monoclinic ZrO₂(1̄11), initially bare, with O replaced by 2 F at 10.5 per nm², recoil ejection of ZrF from the surface, collective outward surface-normal recoil of 19.78 eV on ZrF with its co-shared ligands, 3 Zr-O, 4 Zr-F and 1 F-Zr substrate bonds, Zr 4.33 Å below the highest atom, 1.33 nm² cell, 0 K, one trajectory by r2SCAN molecular dynamics (remark: may be off, as the trajectory didn't conserve energy well) → ΔE_pot(t = 9.06 fs) 2.23 eV, ΔE_pot(t = 19.05 fs) 4.82 eV, ΔE_pot(t = 30.03 fs) 6.32 eV, ΔE_pot(t = 41.61 fs) 7.88 eV, ΔE_pot(t = 54.76 fs) 8.86 eV, ΔE_pot(t = 68.85 fs) 9.07 eV
SiO₂ (amorphous, surface OH: 4.1 nm⁻²), band of the Si-O stretch of OH bonded to Si (the lower in wavenumber of 2 such; one mode per cell) at the reacting site after the step O-H* + O-Hf(OH)3* → (O)2Hf(OH)2* + H2O (earlier: HfCl4 binds at O-H and loses Cl as HCl, then H2O replaces the grafted group's Cl with OH, releasing HCl (three times)), slab model with a cell area of 1.5 nm² by r2SCAN+rVV10 (remark: not checked against measurements; one small patch, and a learned potential made the glass; the product may have lower forms) → integrated IR absorption intensity per cell, polarised along the surface normal 34 km/mol
atomic I on acac-precovered Ru(0001) (2.5 acac/nm²), 1.59 nm² cell, acac: acetylacetonate by rev-vdW-DF2 (remark: this method missed its lab check on clean surfaces) → adsorbate binding energy (negative = attractive) -3.40 eV
aqueous oxidation of the Si-B bond of Si(OH)3-BH3⁻ (a cluster model of boron-doped silicon) by H2O2, 3 addl. explicit H2O, 1 M etchant, alt. path (not lowest found), stepwise oxidation by ωB97M-V/C-PCM//B3LYP-D4 (remark: this method missed its lab check) → Gibbs energy of activation at 25 °C taken as the largest increase from the reactants or any preceding minimum 146.6 kJ/mol
the reaction CH3CH(CH3)OH* → CH3CH(CH2)OH* + H* on Mo(110) precovered with 1.7 C6H6 per nm², 1.75 nm² cell by rev-vdW-DF2 (remark: this method missed its lab check on clean surfaces' barriers; the clean surface's cell may differ in width) → change in transition-state energy from the clean surface, with both energies relative to the gas 0.44 eV
sapphire (Al₂O₃), complex of substitutional germanium on the aluminum site and substitutional chlorine on the oxygen site, charge -2, atom: Ge with 3 O at 2.05 to 2.11 Å, 1 Al at 2.46 Å and 1 Cl at 2.65 Å, part of the defect by r2SCAN → ground-state partial charge on germanium from Bader analysis 0.14 e
cubic O₃Sc₂, hydrogen interstitial defect, charge -1, C3 symmetry, atom: the defect's H, with 4 Sc and 6 O as neighbours by r2SCAN → Einstein frequency along the stiffest axis (all other atoms fixed) 1234 1/cm, Einstein-oscillator wavenumber ν̃_E for one atom vibrating along its second-stiffest axis in an otherwise rigid lattice 1231 1/cm, lowest vibrational wavenumber from the single-atom partial Hessian (all other atoms frozen) 920 1/cm
ordered AlSb₀.₇₅As₀.₂₅ (#215), substitutional cobalt on the aluminum site, ordered phase of the alloy, optimal growth conditions for incorporation, chemical potentials of -0.6 eV (Co) and -0.47 eV (Al) relative to their elemental references by r2SCAN+rVV10 with HSE06 band edges (remark: not converged with the cell's size; not checked against measurements) → defect formation energy ΔHD,q (q = 0, EF = EV) 2.28 eV